First-principles data

Ir2RuW (I4/mmm, tetragonal)
functional: r2SCAN
electrical resistivity at 300 K: 17.0 uOhm cm

In3Ru2Ta3 (P-62m, hexagonal)
functional: PBEsol
remark: doubtful
electrical resistivity at 300 K: 186.3 uOhm cm

GaRh2CaSi (I4mm, tetragonal)
functional: PBEsol
electrical resistivity at 300 K: 14.2 uOhm cm

Al9Y2Sr (R-3m, rhombohedral)
functional: PBEsol
electrical resistivity at 300 K: 29.7 uOhm cm

Sc3AgAl3Ge2 (P-62m)
functional: PBEsol
electrical resistivity at 300 K: 57.9 uOhm cm

Ga2Zn2MgBa (P-3m1, trigonal)
functional: r2SCAN
electrical resistivity at 300 K: 29.5 uOhm cm

AuIr2 (I4/mmm, tetragonal)
functional: PBEsol
electrical resistivity at 300 K: 13.3 uOhm cm

MoWTaAg (Cmm2, orthorhombic)
functional: PBEsol
electrical resistivity at 300 K: 19.8 uOhm cm

NiSb2 (Pnnm, orthorhombic)
functional: r2SCAN
electrical resistivity at 300 K: 13.6 uOhm cm

Sn4AuCo (P4/mmm, tetragonal)
functional: r2SCAN
electrical resistivity at 300 K: 18.5 uOhm cm

Pd3Te2 (R32, rhombohedral)
functional: r2SCAN
electrical resistivity at 300 K: 18.0 uOhm cm

Al2Ni (I4/mcm, tetragonal)
functional: r2SCAN
electrical resistivity at 300 K: 8.0 uOhm cm

GaZn3La (I4mm, tetragonal)
functional: PBEsol
electrical resistivity at 300 K: 17.2 uOhm cm

Ga3ZnBa (I-4m2, tetragonal)
functional: PBEsol
electrical resistivity at 300 K: 22.1 uOhm cm

Ta2Ge (I4/mcm, tetragonal), at the lattice parameters of Hf2Ge
functional: PBEsol
electrical resistivity at 300 K: 105.3 uOhm cm
experiment: unstrained Ta2Ge (phase not stated): resistivity = 330 μΩ cm (298 K)

Al3Ru4Ta (Pmmm, orthorhombic)
functional: r2SCAN
electrical resistivity at 300 K: 12.3 uOhm cm